monoclinic ZrO2 in P21/c, Al on Zr's site next to Ta on Zr's site, charge +1, spin 1/2, about C1 symmetry, nucleus: Al with 6 O at 1.85 to 2.07 Å, part of the defect, 2.07 Å from the atom with the most spin by PBEsol on HSE06 geometries (remark: a lower, rearranged state exists; the isotropic part lacks core polarization) => ²⁷Al isotropic hyperfine coupling constant -17.1 MHz, ²⁷Al anisotropic hyperfine constant b (A∥ = a + 2b) 0.53 MHz
NaCl-type MgO with 4 Ba substituted for Mg per 16 formula units, single quasirandom supercell with P1 symmetry at zero stress by r²SCAN+rVV10 (remark: not checked against measurements; the rock-salt cell is probably only metastable; the rock-salt cell is partly reconstructed) => maximum displacement of magnesium atoms from their ideal sites 1.68 Å, maximum displacement of oxygen atoms from their ideal sites 1.38 Å
zinc-blende CdTe in F-43m, N on Te's site by DD-RSH-CAM + a hydrogenic model with r²SCAN's band mass (remark: spin-orbit coupling matters here, and is left out; this method missed its lab check) => (0/−) acceptor level above the valence band 0.07 eV, (0/−) acceptor level below the conduction band 1.89 eV [measured: CdTe (F-43m): defect level above the valence band = 57 meV (for N, acceptor, Te site, hole concentration 2.75e17 cm-3, C-V and photoluminescence), defect level above the valence band = 56 meV (for N, acceptor, Te site, photoluminescence)]
CHCHCH* dissociation to CHCHC* + H* at the (100) surface of rhodium by rev-vdW-DF2 (remark: not checked against measurements) => reaction energy with each species adsorbed separately 0.27 eV
amorphous In-Zn oxide (In:Zn = 2:1), In atom (bonded to 5 O; 3.75 Å from the defect) at interstitial H (charge -1; as a hydroxyl; nearest metals In at 2.4 Å, In at 2.7 Å, In at 2.7 Å, In at 3.3 Å and In at 3.4 Å) by LAK on r²SCAN geometries (remark: such values missed their lab check, which had only other elements; a learned potential made the glass; it may ionize in a larger cell; metals trap two of the electrons, and in HSE06 such forms are almost never as stable as charge +1; the sign means little, as η is near 1) => ¹¹⁵In NMR quadrupolar coupling parameter C_Q -226 MHz
non-crystalline In–Ga–Zn oxide with [In]:[Ga]:[Zn] = 1:3:6, Zn atom (bonded to 4 O at 1.96 to 2.02 Å), quenched, defect-free, sample ID 8 by HSE06 on r²SCAN geometries (remark: such values missed their lab check; a learned potential made the glass) => ⁶⁷Zn quadrupole coupling constant (C_Q) 33.6 MHz
a-GaZnO (Ga:Zn = 1:2), O atom (bonded to 1 Ga and 2 Zn; 2.33 Å from the defect) at interstitial H (charge +1; as a hydroxyl; nearest metals Zn at 2.5 Å, Zn at 2.5 Å, Zn at 2.5 Å, Zn at 2.8 Å and Zn at 2.8 Å) by r2SCAN (remark: not checked against measurements; a learned potential made the glass; without the cell's charged background, about 0.2 eV higher per unit of positive charge; with the core hole its sign may differ) => initial-state ΔBE(O 1s) vs. the O mean in the defect-free film -0.06 eV, O 1s binding energy shift in the initial-state approximation, relative to the same atom without the defect 0.28 eV
gas-phase dissociative electron attachment e⁻ + Hf(NiPr2)(OMe)3 → Hf(OMe)3⁻ + NiPr2 by ωB97M-V//ωB97X-D3(BJ) (remark: not checked against measurements) => thermodynamic threshold energy at 0 K 3.69 eV